CoC<sub>6</sub>N<sub>6</sub>H<sub>8</sub>O<sub>2</sub> in C2/m, neutral H vacancy (site 2 of 3), 46-atom cell | r2SCAN meta-GGA | net spin moment of the cell 7 μB | largest spin moment on one atom 2.874 μB
Zr2Pt2GaBi in I-42d | HSE06 hybrid DFT | theoretical smallest direct gap 1.259 eV | hole mass (harmonic mean over directions) 0.441 m_e
Ca<sub>2</sub>AuAg in Fm-3m, neutral Au vacancy, 32-atom cell, from the pure elements | r2SCAN meta-GGA | defect formation energy 1.85 eV
Fe3Al in Fm-3m, Cu substituting for Fe (next to 8 Fe), 1 in 24 | BEEF-vdW (remark: doubtful: it includes the strain energy of another functional's geometry) | substitution energy 0.67 eV
Ni<sub>8</sub>Sn<sub>2</sub>Sb in Immm | r²SCAN+rVV10 | theoretical band gap 0.00 eV
Ti<sub>4</sub>VGe<sub>3</sub> in I4/mcm, (101) surface plane, 4.4 Å film | r2SCAN meta-GGA | mean distance to the nearest neighbour 2.514 Å | distance between the film's outermost nuclei 3.049 Å | shortest distance between two atoms 2.189 Å
TaNb<sub>2</sub>N<sub>3</sub> in P-3m1, P on the N site (site 4 of 4), 1 in 24 | DFT-LDA | density of states within about 0.4 eV of the Fermi level 0.229 states/eV per atom
Nb<sub>2</sub>WAlC<sub>2</sub> in P3m1, neutral Nb vacancy (site 4 of 4), 48-atom cell, from the pure elements | vdW-DF-C09 (remark: doubtful: it includes the strain energy of another functional's geometry) | defect formation energy 4.78 eV
SrHOCl in P63mc, (11-20) surface, 4.1 Å film | r2SCAN meta-GGA | ionization energy 6.42 eV
NiSnSb in R-3m | HSE06 hybrid DFT | density of states within about 0.4 eV of the Fermi level 0.390 states/eV per atom | shear modulus (Hill average) 22.23 GPa | Young's modulus (Hill average) 61.79 GPa | elastic constant C11 119.3 GPa | elastic constant C12 76.87 GPa | elastic constant C13 84.99 GPa
awaruite (Ni<sub>3</sub>Fe), Pb on the Ni site, 1 in 24 | PET-OMat-S (machine-learned potential) | substitution energy 2.13 eV
ZrSi<sub>2</sub> in C2/c, Ni on the Si site (next to 2 Si and 6 Zr), 1 in 20 | r2SCAN meta-GGA | lattice constant a 3.694 Å | lattice constant b 14.79 Å | lattice constant c 3.673 Å | mean distance from the doped site to its 8 nearest neighbours 2.667 Å | change in volume per atom -0.178 %